DFT results

polar Pca2_1 Hf0.5Zr0.5O2(001) slab between the (110) faces of two tungsten electrodes shorted together, 8-cation-layer monodomain film, cation-ordered, sharp interfaces, bcc W electrodes strained to the film lattice, 1/2 excess F per terminal cation at the top interface, P referenced to cubic fluorite and directed toward the top electrode | PBEsol on r²SCAN+rVV10 geometries (remark: not checked against measurements; includes any change in the interface's reconstruction) | energy change from the stoichiometric interface (relative to F2 at 0 K, uncorrected): -3.88 eV per F added
polar Pca2_1 Hf0.5Zr0.5O2(111) slab between the (0001) faces of two ruthenium electrodes shorted together, 6 cation layers, ordered alloy, hcp Ru strained to match the film, abrupt interfaces, single domain, P referenced to cubic fluorite, 1/2 extra F per outermost cation at the top interface, P pointing away from that interface | RPBE on r²SCAN+rVV10 geometries (remark: not checked against measurements; includes any change in the interface's reconstruction) | energy change from the stoichiometric interface (relative to F2 at 0 K, uncorrected): -3.07 eV per F added
shorted MIM capacitor with a wurtzite Al0.67Sc0.33N(0001) dielectric and Al(111) electrodes, 8 cation planes thick, ordered alloy with zigzag chains of the rarer cation, fcc Al strained to fit the film, abrupt single-domain model, with 1/3 F added for each outermost cation at its top interface, polarized toward the top interface | RPBE on r²SCAN+rVV10 geometries (remark: not checked against measurements; an electrode reconstructed; an electrode reconstructed in the reference capacitor; includes any change in the interface's reconstruction) | energy change from the stoichiometric interface (relative to F2 at 0 K, uncorrected): -3.56 eV per F added
short-circuited TiN(111)/Pca2_1-Hf0.5Zr0.5O2(001)/TiN(111) heterostructure with each electrode terminated by its Ti plane, 8-cation-layer single-domain film, chemically ordered alloy, rock-salt TiN electrodes strained to match it, abrupt interfaces, polarization relative to cubic fluorite, F-enriched top interface (1/2 atom added per outermost cation), polarized toward the bottom electrode | RPBE on r²SCAN+rVV10 geometries (remark: not checked against measurements; the reference film became distorted at an interface; includes any change in the interface's reconstruction) | energy change from the stoichiometric interface (relative to F2 at 0 K, uncorrected): -3.96 eV per F added